First-principles data

cubic diamond (C), (111) surface, 8.2-Å-thick slab passivated with hydrogen | PBEsol | distance between the slab's top and bottom atomic planes, not counting H 6.631 Å | shortest distance between non-H atoms 1.531 Å
CdHgSeTe in Pmm2, point defect Br_Te, 25% Br doping | r2SCAN | lattice parameter a 4.588 Å | length of lattice vector b 4.464 Å | c-axis lattice parameter 6.423 Å | average bond length at the dopant site (4 nearest neighbors) 3.046 Å | relative change in mean atomic volume 1.868 %
3C-SiC in F-43m, (110) surface, 6.2 Å film, hydrogen-capped | PBE | distance between the slab's top and bottom atomic planes, not counting H 4.629 Å | shortest distance between non-H atoms 1.879 Å
ilmenite-type CdSnO₃, (11-20) surface, 5.5 Å slab | r²SCAN+D3(BJ) (remark: doubtful: it includes the strain energy of another functional's geometry) | surface formation energy 1.40 J/m2
zircon-type LuPO₄ in I4₁/amd, point defect Vac_Lu⁰, periodic cell with 36 atoms | PBEsol | total magnetization of the cell 3 μB | highest spin magnetic moment among all atomic sites 0.309 μB
GaAlNP in P3m1, (11-20) surface, 5.3 Å slab | RPBE (remark: doubtful: it includes the strain energy of another functional's geometry) | surface formation energy 0.60 J/m2
Sb4S3Te3 in P1 | PBEsol | lattice parameter a 4.079 Å | length of lattice vector b 6.973 Å | c-axis lattice parameter 10.13 Å
In₃Al₂GaN₆ in Cm | PBE0@PBE | calculated VBM–CBM gap 2.35 eV